First-principles data

SnTiSb (#70), face: (0 1 1) | DFT (PBEsol) | γ_(011) for the most stable termination: 0.85 J/m² | (011) work function for the energetically most favorable termination: 4.28 eV